Computed values

Q: What does PET-OMat-S (machine-learned potential) give for CdBeSe₂ (Pna2₁)?
A: The bulk modulus is 57 GPa.

Task: estimate the HSE06 hybrid DFT result for neutral antisite antimony on the aluminum sublattice (Sb_Al) in AlGa₃P₃Sb (Amm2) (32-site supercell, all Δμ = 0 relative to the elemental phases) (remark: doubtful: it includes the strain energy of another functional's geometry).
Answer: defect formation energy 3.37 eV

Q: What does HISS give for the (010) surface of Y2LuScO6 (P21/c) (5.5 Å film)?
A: The theoretical band gap is 5.11 eV.

Task: estimate the HSE06 hybrid DFT result for a substitutional aluminum impurity at the cadmium site (Al_Cd) (site 3 of 3) in Zn₄HgCd₃S₈ (Pm) (1 out of 6).
Answer: substitution energy -0.11 eV

Task: estimate the MACE-MPA-0 (machine-learned potential) result for Al₃AuLa₃Si₂ (P6̄2m).
Answer: lowest optical phonon at the zone centre (negative if imaginary) 52.87 cm⁻¹

Q: What does DFT (PBEsol) give for a substitutional sulfur impurity at the phosphorus site (S_P) in PdFeP (P4/nmm) (1 out of 8)?
A: The lattice constant a is 3.604 Å, the lattice constant c is 5.709 Å, the mean distance from the doped site to its 5 nearest neighbours is 2.176 Å and the change in volume per atom is 0.192 %.

Task: estimate the LAK result for a (001) slab of SnO₂ (Fd3̄m) (thickness t = 6.7 Å).
Answer: ionization energy 6.52 eV
Experiment gives SnO2 (P42/mnm) an ionisation energy of 8.6 eV.

Task: estimate the AM05 result for Sn₂Cr (Fddd) (remark: not the ground state; doubtful: it includes the strain energy of another functional's geometry).
Answer: energy of formation 0.35 eV/atom

Task: estimate the mBEEF result for NiCo₂W (I4/mmm).
Answer: volume 11.2 Å³/atom

Q: What does HSE06 hybrid DFT give for a substitutional indium impurity at the zinc site (In_Zn) in Zn₃BaP₃ (Pm3̄n) (1 out of 12) (remark: doubtful: this method may have relaxed the cell to another structure than the given one)?
A: The substitution energy is -0.25 eV.

Task: estimate the r2SCAN+SOC result for Nb₃C₂ (R3̄c).
Answer: volume 13.0 Å³/atom

Task: estimate the DFT-LDA result for Ti substituting for In (next to 3 As and 1 Sb) in InAl2As2Sb (Pm) (1 in 4).
Answer: net spin moment of the cell 0.980 μB and largest spin moment on one atom 0.890 μB

Q: What does MACE-MPA-0 (machine-learned potential) give for neutral oxygen in an interstitial position (Oᵢ) in SnLa₅Ge₂ (Fmmm) (32-site supercell, all Δμ = 0 relative to the elemental phases)?
A: The defect formation energy is -6.06 eV.

Task: estimate the PET-OMat-S (machine-learned potential) result for a neutral Nb vacancy in TaNbW6 (Cmmm) (32-atom cell, from the pure elements).
Answer: defect formation energy 4.47 eV

Q: What does HSE06 hybrid DFT give for a (112̄0) slab of CoIrSrO₆ (P312) (thickness t = 10.1 Å) (remark: doubtful)?
A: The electron affinity is 6.46 eV.

Task: estimate the r2SCAN+SOC result for Pd substituting for Pt (site 1 of 3) in Ba2Pt4Ga3Sb (C222) (1 in 12) (remark: doubtful: it includes the strain energy of another functional's geometry).
Answer: substitution energy 0.09 eV

Q: What does PET-OMat-S (machine-learned potential) give for Ta₄Se₃S₃ (Pm)?
A: The volume is 19.3 Å³/atom.

Task: estimate the r2SCAN meta-GGA result for a film with its surfaces parallel to the (100) planes of Ni₄Co₄Mn (approximately 11 Å thick, indexed in the unit cell of the ordered structure).
Answer: work function 4.44 eV

Q: What does r2SCAN meta-GGA give for Y₃AsTe₂ (P3̄m1)?
A: The lattice constant a is 4.249 Å and the lattice constant c is 10.65 Å.

Q: What does vdW-DF-cx give for a (100) slab of NiCr₅S₈ (P1̄) (thickness t = 10.1 Å) (remark: not the ground state)?
A: The density of states within about 0.2 eV of the Fermi level is 0.655 states/eV per atom, the spin polarisation near the Fermi level is 11.90 % and the largest spin moment on one atom is 2.286 μB.

Task: estimate the DFT (PBEsol) result for a neutral magnesium vacancy (V_Mg) in Pd₆WMg (P4/mmm) (32-atom supercell).
Answer: density of states within about 0.4 eV of the Fermi level 0.519 states/eV per atom

Task: estimate the HSE06 hybrid DFT result for a substitutional chlorine impurity at the selenium site (Cl_Se) (site 3 of 5) in Sn₄Pb₂SSe₅ (P1) (1 out of 10).
Answer: substitution energy -0.05 eV

Q: What does DFT (PBEsol) give for a neutral F interstitial in alpha-B2O3 (P3121) (45-atom cell)?
A: The net spin moment of the cell is 1 μB and the largest spin moment on one atom is 0.363 μB.

Q: What does r2SCAN+SOC give for a (100) slab of MoW₂Ta₃ (P2/m) (thickness t = 8.4 Å) (remark: doubtful: it includes the strain energy of another functional's geometry)?
A: The surface energy is 3.45 J/m2.

Q: What does MACE-MPA-0+D3(BJ) (machine-learned potential) give for Hg4Sr3ZnO8 (R-3m)?
A: The energy of formation is -1.58 eV/atom.

Task: estimate the HSE06 hybrid DFT result for Al₅Ir₂NiCo₂ (Cm).
Answer: theoretical band gap 0.00 eV

Task: estimate the GAM result for a substitutional antimony impurity at the calcium site (Sb_Ca) in a sheet of CaFAt (1 out of 8).
Answer: net spin moment of the cell 1 μB and largest spin moment on one atom 0.345 μB

Task: estimate the r2SCAN meta-GGA result for a substitutional iron impurity at the nickel site (Fe_Ni) in B20 NiSi (1 out of 16) (remark: doubtful: the average over energy may be far from the value at the Fermi level itself, and can even change the other way).
Answer: density of states within about 0.4 eV of the Fermi level 0.308 states/eV per atom

Q: What does HSE06 hybrid DFT give for SnGe (P6̄m2)?
A: The theoretical gap between filled and empty levels is 0.017 eV.

Q: What does r2SCAN meta-GGA give for La₆AsP₂Te₃ (P1̄)?
A: The density of states within about 0.4 eV of the Fermi level is 0.410 states/eV per atom.

Q: What does r2SCAN meta-GGA give for Pd2AuZn (P4/mmm)?
A: The lattice constant a is 2.960 Å and the lattice constant c is 6.872 Å.

Q: What does PBEsol+U+SOC give for the (11-20) surface of CaPuO4 (R-3m) (3.8 Å film)?
A: The electron affinity is 3.80 eV.